DFT results

[DFT-LDA] α-gallium sesquioxide (#167), (0001) surface, 9.0 Å film (remark: doubtful: it includes the strain energy of another functional's geometry): specific surface energy = 1.38 J/m2
[GGA-PBE] TlBiSeTe (#160), (112̄0) surface, 8.7 Å film: electron affinity χ = 3.57 eV
[SevenNet-0 (machine-learned potential)] NiCu₃ (#166), (112̄0) surface, 5.0 Å film: specific surface energy = 1.64 J/m2
[HSE] W₃Se₅S, free-standing 2D crystal (remark: doubtful): ionization energy = 5.51 eV